DFT results

With r2SCAN, we obtain for CsOs2As2 (#139) a calculated energy band gap of 0.00 eV. With G0W0 with spin-orbit coupling, we obtain for MgCdZn2Se4 (#121) a calculated energy band gap of 2.70 eV. With evGW0, we obtain for LaBiIn2O6 (Pmn21) a calculated energy band gap of 4.47 eV. Calculations on the HoTe3 (0001) surface (#164) with r2SCAN+D4 (remark: 4f levels left out) yield an E_vac − E_VBM of 6.08 eV. With HSE06, we obtain for MgZnTaN3 (#9) a magnetization M of 0.00 μB/atom. With the study of a defect (r2SCAN+rVV10, along one configuration coordinate), we obtain for Sb on Te's site in Cd5Te4Se (P3m1) a Huang–Rhys parameter S of the defect center of 9.6 and a room-temperature spectral width of the acceptor emission of 0.23 eV. With RPBE, we obtain for the SrIr4Al2Si2 (001) surface (#123) a ΔE_ads(OH) at the RPBE level of -1.44 eV, a ΔE_ads(H2O) at the RPBE level of -0.57 eV and a RPBE adsorption energy difference (OH minus H2O) of -0.86 eV. Calculations on Ca2Tl3InN (#160) with r2SCAN yield a modulus of rigidity of 15 GPa and a modulus of elasticity of 41 GPa. Calculations on Cu4Ge (#87) with r2SCAN yield an E_f of 0.02 eV per atom. Calculations on the LuZrCo2Si2 (100) surface (#11) with r2SCAN yield a work function of 2.61 eV. With r2SCAN, we obtain for BeSiO3 (#72) a hole self-trapping energy of 0.63 eV and a hole polaron level above the VBM of 2.11 eV. With r2SCAN, we obtain for FeB3 (#25) a bulk modulus of 280 GPa. Calculations on La6WO12 (R-3) with r2SCAN yield a magnetization M of 0.00 μB/atom. With G0W0 with spin-orbit coupling, we obtain for CaBi2O4 (#135) a calculated energy band gap of 4.23 eV. Calculations on the HgZnAsI (001) surface (#51) with r2SCAN+rVV10 yield a surface energy γ of 0.18 J/m². With r2SCAN, we obtain for the Hf5Tl2B8 (0001) surface (#187) a surface energy γ of 0.38 J/m². With r2SCAN, we obtain for the (0001) surface of Li2PtAl2 (P-3m1) a work function of 2.59 eV. Calculations on the Ni2IrGa3 (110) surface (#65) (without spin polarization) with r2SCAN yield a surface energy γ of 1.62 J/m². With HSE06 with spin-orbit coupling where it matters, at 300 K, we obtain for LuAsO4 (#141) a m*_DOS,e (HSE06) of 0.42 m_0. Calculations on LiHf3NiPd2AlSn2 (#44) with r2SCANh yield an E_f of -0.73 eV per atom. Calculations on A15 Zr3Au (Pm-3n) with LAK yield a volumetric mass density of 8.89 g cm⁻³ and an electronic density of states at the Fermi level N(EF) of 0.98 per eV per atom. With PBEsol, we obtain for YIr3B (#8) a magnetization M of 0.00 μB/atom. With r2SCAN, we obtain for LaFeSi (P4/nmm) a bulk modulus of 63 GPa. Calculations on ZrMo2O8 (#126) with HSE06 yield a calculated minimum direct energy gap of 4.44 eV and a bandgap calculated with spin–orbit coupling (SOC) of 4.34 eV.